Computed values

Crystal; Symmetry; System; Method; Remark; Result
unpassivated Ge(111)-2×2 surface with germanium adatoms; -; "reaction SiH3Cl(g) → SiH2Cl* + H* (dissociative adsorption; SiH2Cl goes to the Ge rest atom and H to the Ge adatom) at an adatom and the nearest rest atom (bare Ge and bare Ge), 1.66 nm² cell"; r2SCAN+rVV10; this method missed its lab check on barriers; "forward reaction barrier from the adsorbed state 0.67 eV; energy of the transition state above the separated reactants 0.33 eV; reverse activation barrier E_a(rev) 0.49 eV; overall energy barrier (largest rise from any state to a later one) 0.67 eV"
Ti/2H-WS2 (adatom on a free-standing monolayer, ε_xx = ε_yy = +2%); -; -; r2SCAN+rVV10; such values missed their lab check; "(+/2+) level relative to the valence band maximum -0.19 eV; (+/2+) level's depth below the conduction band minimum 1.66 eV; (+2/+1) transition level referenced to vacuum -6.01 eV; (0/+) level relative to the valence band maximum 0.42 eV; (0/+) level's depth below the conduction band minimum 1.05 eV; (+1/0) transition level referenced to vacuum -5.40 eV"
CH3N(CH3)CH2CH2NCH3 on the Al-terminated (100) surface of NiAl; -; -; optB88-vdW//rev-vdW-DF2; the same calculation in rev-vdW-DF2 missed its lab check; formation energy relative to CH4(g), NH3(g) and H2(g) 2.55 eV
OH adsorbed on Ir(111) precovered with 2.5 Me-amd per nm²; -; 1.61 nm² cell, Me-amd: N,N'-dimethylacetamidinate; rev-vdW-DF2; "this method missed its lab check on clean surfaces; the clean surface's cell may differ in width"; ΔE_ads relative to the clean surface (positive = weaker adsorption) -0.03 eV
glassy Ga2O3; -; "Ga atom (bonded to 4 O; 3.86 Å from the defect) at interstitial H (charge -1; as H on metal; nearest metals Ga at 1.5 Å, Ga at 2.6 Å, Ga at 3.4 Å, Ga at 3.4 Å and Ga at 3.5 Å)"; HSE06 on r2SCAN geometries; "such values missed their lab check; a learned potential made the glass; usually not the lowest form at this charge"; C_Q(⁷¹Ga) 26.5 MHz
Si-H bond scission in Si(OSiH3)2(SiH3)-H by OH⁻ with N(CH3)4⁺ in aqueous solution (model of silicon's native oxide); -; 3 further explicit waters, etchant at 1 mol/L, its parts already together, associative path; r2SCAN-D4/SMD//B3LYP-D4; this method missed its lab check; "Δ‡G at 25 °C (greatest increase from the reactants or any preceding local minimum) 30.5 kJ mol⁻¹; log₁₀(k_TST/s⁻¹) per bond (25 °C, [preassociated etchant] = 1 M) 7.5"
Pb2ZrTiO6; R3m; Se on O's site, on the 9b site with 1 Ti + 1 Zr neighbours at a mean 2.05 Å, in the growth that favours it most, with chemical potentials relative to the elements of -0.32 eV for Se and -1.47 eV for O; r2SCAN with HSE06 band edges; "a lower state may be missing; an unsure finite-size correction; not checked against measurements"; E_f(q = +6, E_F = E_VBM) -4.39 eV
amorphous oxide with a metal composition of In:Ga:Zn = 2:1:3; -; "O atom (of a hydroxyl; neighbours Zn at 2.05 Å (which has 4 O), In at 2.16 Å (5 O), In at 2.51 Å (6 O); H at 0.988 Å; 0.99 Å from the defect) at two interstitial H from a split H2 (charge 0; as one H on metal and a hydroxyl; the metals nearest to either H are Zn at 1.7 Å, Zn at 1.8 Å, Zn at 2.2 Å, In at 2.6 Å and In at 2.8 Å)"; r2SCAN; "such values missed their lab check; a learned potential made the glass"; "¹⁷O NMR quadrupolar coupling parameter C_Q -4.55 MHz; EFG tensor asymmetry 0.44"
reaction Cu(Me-amd)* → Cu(CH3NC(CH3)NCH2)* + H* on Al-terminated θ-CuAl2(001) precovered with 6.2 C2H5 per nm²; -; 1.46 nm² cell, Me-amd: N,N'-dimethylacetamidinate; harmonic transition-state theory on RPBE//rev-vdW-DF2; "the layer has a lower arrangement that the search missed; the surface itself rearranges; the layer rearranges into a higher form than its reference, and a lower one may exist; may be too fast, as any rise to the separated fragments isn't counted"; common logarithm of the reaction probability per surface collision from the gas phase at 300 °C, layer blocking not included -23.9
theta-alumina; -; nearest-neighbor F_O–Ga_Al pair, in its lowest form at each charge; HSE06; "the pair may not be bound; not checked against measurements"; "lowest diagonal component of the elastic dipole tensor in its principal axes, for charge state +1 and a Fermi level at the valence band edge (positive if it swells the crystal) 3.8 eV; middle of the three eigenvalues of the elastic dipole P, charge state q = +1, Fermi level pinned at the VBM, P > 0 for expansion 5.3 eV; maximum eigenvalue of the elastic dipole tensor P_ij for q = +1 and E_F = E_VBM (positive = expansive) 5.7 eV"
the reaction Rh(CH2CHCH2)(CO)2* → Rh(CH2CHCH)(CO)2* + H* on Si-terminated MnP-type RhSi(011) (axes b < a < c) precovered with 7.6 Cl per nm²; -; 1.58 nm² cell; rev-vdW-DF2; "the layer rearranges into a higher form than its reference, and a lower one may exist; the barrier may be too low, as DFT didn't follow the whole path"; "C-H bond length in the transition state (breaking bond) 1.57 Å; magnitude of the TS imaginary frequency with the slab atoms held fixed 761 cm^-1; q_ads(TS), net Bader charge -0.66 e; ΔZPE‡ (forward) -0.21 eV"
dangling bond on a germanium atom with two Ge and one O nearest neighbors, in the vicinity of the HfO2/Ge(001) interface; -; 0.4 Å into the Ge from interface 2, the lower (001) face of Ge against HfO2, total charge 0, reaction: Ge• + H2O → Ge-OH + H; LC-ωPBE; "one path at one site in one model; the released atom ends up bonded, not free; may include a change elsewhere in the stack; more than one step, with one saddle converged; not checked against measurements"; E_TS relative to neutral DB + H2O(g) 0.88 eV
adsorbate-free Si(100) with buckled Si-Si dimers in a p(2×2) arrangement; -; "N atom (in C6H18N3Ti; bonded to 2 C and Ti, and to Si of the surface) of the adsorbed product of the step Ti(NMe2)4 → Ti(NMe2)3* + NMe2*, coverage 0.85 per nm²"; r2SCAN ΔSCF on r2SCAN+rVV10 geometries; "its lab check passed, but had no case like this; the product may have lower forms"; binding energy E_b of the nitrogen 1s level with respect to the vacuum level of the surface without adsorbates (calibrated to one measured line) 404.62 eV
the reaction H2O2* → 2 OH* on Rh(111) precovered with 6.0 Cl per nm²; -; 1.01 nm² cell; RPBE//rev-vdW-DF2; "an adsorbed state may be short-lived; the saddle has no imaginary mode on a rigid slab; the saddle is mainly another motion than the bond's breaking"; forward barrier E_a,fwd, referenced to the adsorbed reactant 0.15 eV
zinc-blende SiGe; F-43m; Co on Si's site, an ordered alloy, charge -1, spin 1, about Cs symmetry, nucleus: Si with 4 Ge at 2.39 to 2.41 Å, 3.92 Å from the atom with the most spin, mean of 2 alike; HSE06; the isotropic part lacks core polarization; "isotropic ²⁹Si hyperfine parameter A_iso -8.13 MHz; ²⁹Si anisotropic HFCC A_aniso (A∥ = A_iso + 2A_aniso) -0.79 MHz"
a-InGaO (In:Ga = 1:5); -; "In atom (neighbours O at 2.05, 2.11, 2.11, 2.11 and 2.25 Å; nearest metal Ga at 2.97 Å; 2.6 Å from the defect) at interstitial H (charge +1; as a hydroxyl; nearest metals Ga at 2.5 Å, In at 2.6 Å, Ga at 2.6 Å, In at 2.6 Å and Ga at 2.7 Å)"; LAK ΔSCF on r2SCAN geometries; "not checked against measurements; a learned potential made the glass; without the cell's charged background, about 0.2 eV higher per unit of positive charge"; In 3d chemical shift in binding energy, referenced to the average of all In sites in the defect-free film -0.17 eV
monoclinic HfO2; P21/c; Sc on Hf's site next to Ta on Hf's site, charge +1, spin 1/2, about C1 symmetry, nucleus: Sc with 7 O at 2.05 to 2.31 Å, part of the defect, 2.19 Å from the atom with the most spin; PBEsol on HSE06 geometries; transition-metal guests' couplings missed their lab check; "scandium-45 isotropic hyperfine constant -8.23 MHz; ⁴⁵Sc dipolar hyperfine coupling constant T (A_∥ = a_iso + 2T) -0.25 MHz"
SiH2CH3 adsorbed on Si-terminated PtSi(011) (axes b < a < c) precovered with 5.1 F per nm²; -; 1.58 nm² cell; rev-vdW-DF2; this method missed its lab check on clean surfaces; "formation energy relative to CH4(g), SiH4(g) and H2(g) -0.22 eV; ΔE_ads relative to the clean surface (positive = weaker adsorption) 0.56 eV"
hafnon (hafnium silicate); -; nearest-neighbor F_O–Ti_Hf pair, charge 0, spin 1/2, about Cs symmetry, nucleus: Ti with 7 O at 2.01 to 2.33 Å, part of the defect and with the most spin; HSE06; "transition-metal guests' couplings missed their lab check; the orbital term is left out, and may be large"; A_dip(⁴⁷Ti) (A∥ = A_iso + 2A_dip) 16.8 MHz
beta-silicon nitride; -; nearest-neighbor P_Si–Va_N pair, on the N site with 3 Si neighbours at a mean 1.74 Å, net spin 0 μB at charge -2 and 1 μB at charge -3; r2SCAN; "it has rearranged away from the named sites; this method missed its lab check"; "(3-/2-) level relative to the valence band maximum 3.31 eV; (3-/2-) level's depth below the conduction band minimum 1.68 eV"
initially clean rutile GeO2(110) with 0.9 O atoms per nm² each replaced by 2 Cl atoms; -; 1.07 nm² cell; HSE06//r2SCAN+rVV10; sensitive to the slab's thickness; "highest occupied state of the slab's upper half relative to the vacuum level -8.73 eV; lowest unoccupied state in the upper half of the slab, referenced to the vacuum level -5.60 eV"
diamond (Fd-3m) with N on 3.12% of the C sites (5.5×10²¹ cm⁻³); -; periodic array of neutral dopants, at the undoped r2SCAN lattice, site symmetry 3m, no spin-orbit coupling; r2SCAN; not checked against measurements; "spin magnetic moment per dopant atom 1 μ_B; magnetisation projected onto the N atom 0.18 μ_B; contribution of N's neighbours to the magnetic moment 0.41 μ_B"
(V_N + H) complex near the h-BN/monolayer-MoS2 interface; -; 1.8 Å into the h-BN from interface 1; r2SCAN+rVV10; "one site in one model; includes a wider rearrangement of the stack; not checked against measurements"; E_bind (free H atom reference, >0 = bound), E_F = E_VBM of single-layer MoS2 2.74 eV
the reaction SiHF* → SiH* + F* on Si/Ti-terminated Ti5Si3(0001); -; -; rev-vdW-DF2; "not checked against measurements; the program warned about an electronic state"; ΔE_r (each adsorbed species calculated separately) -0.95 eV
gaseous SbCl3(PH3); -; name: trichloro(phosphine)antimony; G0W0@ωB97X-D3(BJ)//ωB97X-D3(BJ); not checked against measurements; "IE of occupied level 8, numbered from the top with degenerate levels merged 14.4 eV; IE of occupied level 9, numbered from the top with degenerate levels merged 14.4 eV; IE of occupied level 10, numbered from the top with degenerate levels merged 18.1 eV; IE of occupied level 11, numbered from the top with degenerate levels merged 21.5 eV; IE of occupied level 12, numbered from the top with degenerate levels merged 24.6 eV; IE of occupied level 13, numbered from the top with degenerate levels merged 25.7 eV"
α-cristobalite SiO2(101) surface with 4.9 single silanol groups per nm²; -; band of the O-H stretch of hydrogen-bonded OH bonded to Hf and Si (one mode per cell) at the reacting site before the step O-HfBr3* + H2O → O-HfBr2(OH)* + HBr (earlier: HfBr4 binds at O-H and loses Br as HBr), 1.6 nm² cell; r2SCAN+rVV10; -; "bond length averaged over the stretching bonds 0.979 Å; k_∥ (Cartesian, interatomic, along the bond) 42.4 eV/Å²; H···O hydrogen-bond length 2.11 Å"
N2H4* → NH2NH* + H* on Ru(0001) with 2.0 trimethylenemethane units per nm² preadsorbed; -; 1.02 nm² cell, tmm: trimethylenemethane; RPBE//rev-vdW-DF2; any barrier to entering the layer is left out; transition-state energy relative to the gas-phase reactant 0.57 eV
Os; P63/mmc; La migration by the vacancy mechanism, on Os's site, paired with a vacancy of Os; optB86b-vdW on r2SCAN geometries; not checked against measurements; "migration barrier within the (001) plane 3.88 eV; E_m (3D), upper bound 3.99 eV"
titanium aluminide (TiAl); No. 123; N atoms dispersed at random in the lattice interstices, 5.9 per 100 lattice sites; PBEsol; -; "d_min(N–N) 2.90 Å; minimum N–Al nearest-neighbor distance 1.95 Å; minimum N–Ti nearest-neighbor distance 2.02 Å; d_min(Al–Al) 2.76 Å; minimum Al–Ti nearest-neighbor distance 2.69 Å; d_min(Ti–Ti) 2.76 Å"
amorphous oxide with a metal composition of In:Ga:Zn = 1:3:2; -; "Zn atom (bonded to 5 O; to 4 O without the defect; 3.53 Å from the defect) at an O vacancy holding one H (charge +1; as H on metal; the missing O was bonded to 2 Ga and 1 Zn; nearest metals Ga at 1.8 Å, Zn at 2.0 Å, Ga at 2.8 Å, Zn at 3.3 Å and Ga at 3.5 Å)"; LAK on r2SCAN geometries; "such values missed their lab check; a learned potential made the glass; includes a lasting rearrangement of the glass"; ⁶⁷Zn quadrupolar coupling constant C_Q -17.7 MHz
amorphous oxide with a metal composition of In:Ga:Zn = 2:3:1; -; "Ga atom (with a share of the trapped electrons; neighbours O at 1.88, 1.90 and 1.95 Å; nearest metal In at 2.63 Å; 1.7 Å from the defect) at an O vacancy (charge 0; the missing O was bonded to 1 In, 2 Ga and 1 Zn; nearest metals In at 1.6 Å, Ga at 1.7 Å, Ga at 2.3 Å, Zn at 2.8 Å and Ga at 3.4 Å)"; LAK on r2SCAN geometries; "such values missed their lab check; a learned potential made the glass"; "C_Q(⁷¹Ga) -14.6 MHz; EFG tensor asymmetry 0.39"
a 2-atom Co cluster on monolayer MoTe2; -; lowest form found, unreacted with the surface; PBEsol; "the same calculation in r2SCAN+rVV10 missed its lab check; an atom lies within the surface; includes the cost of raising sunken adatoms to the surface; a much lower form may have been missed; rests on an intact structure that is metastable against reacting with the surface; a cluster changed between flat and heaped in this method; the flat form isn't level"; "E_b = [n E_adatom/slab − E_cluster/slab − (n − 1) E_slab]/n -0.50 eV; E_detach (one atom to an isolated adatom) -1.00 eV"